DFT results

PBEsol+DMFT predicts that Br$_{\mathrm{O}}$ (site 4 of 4) in VTiO$_4$ (P2$_1$/m) (1 out of 16) has a largest lasting moment of a d shell in the paramagnet of 1.909 μB and a largest instantaneous moment of a d shell of 2.223 μB.
r2SCAN+rVV10 gives Cu$_{\mathrm{W}}$ in Al$_5$W (P6$_3$22) (1 out of 6) a density of states within about 0.4 eV of the Fermi level of 0.271 states/eV per atom.
PET-MAD-S 1.6 (machine-learned potential) gives Cl$_{\mathrm{S}}$ (site 4 of 5) in TaHf$_2$S$_5$Te (P3m1) (1 out of 20) (remark: doubtful: it includes the strain energy of another functional's geometry) a substitution energy of -0.19 eV.
HSE12 gives a neutral Sr-on-Ca antisite (next to 3 Ca, 1 Sr and 12 Zn) in SrCa3Zn8 (P3m1) (36-atom cell) a density of states within about 0.4 eV of the Fermi level of 0.350 states/eV per atom.
r2SCAN gives Ga substituting for Si in TiSi2C3 (Imm2) (1 in 10) a lattice constant a of 3.151 Å, a lattice constant b of 9.619 Å, a lattice constant c of 4.512 Å, a mean distance from the doped site to its 4 nearest neighbours of 2.037 Å and a change in volume per atom of 1.294 %.
PBEsol predicts that Ga$_3$Co$_2$La$_3$ (C2/m) has an energy of formation of -0.50 eV per atom.
optB88-vdW gives Au$_{\mathrm{Co}}$ (next to 4 Co and 8 Pt) in Ni$_2$Pt$_3$Co$_2$Fe (P4mm) (doped with 25% gold) a density of states within about 0.4 eV of the Fermi level of 1.276 states/eV per atom, a spin polarisation near the Fermi level of -49.16 %, a net spin moment of the cell of 15.48 μB and a largest spin moment on one atom of 2.817 μB.
rMS-RPBEl predicts that Pt$_{\mathrm{Ag}}$ in SnAgY$_2$ (P4/mmm) (doped with 25% platinum) has a density of states within about 0.4 eV of the Fermi level of 0.681 states/eV per atom.